- amorphous In-Ga-Zn-O (In:Ga:Zn = 1:4:1), O atom (neighbours Ga at 1.94 Å (which has 5 O), In at 2.13 Å (5 O), Ga at 2.15 Å (5 O), In at 2.18 Å (6 O); 2.41 Å from the defect) at an O vacancy holding one H (charge +1; as H on metal; the missing O was bonded to 1 In, 2 Ga and 1 Zn; nearest metals Ga at 1.8 Å, Zn at 2.1 Å, Ga at 2.3 Å, In at 2.4 Å and Ga at 3.5 Å): HSE06 ΔSCF on r²SCAN geometries (remark: not checked against measurements; a learned potential made the glass; without the cell's charged background, about 0.2 eV higher per unit of positive charge) XPS chemical shift ΔEb of the O 1s level relative to its mean in the defect-free film 0.34 eV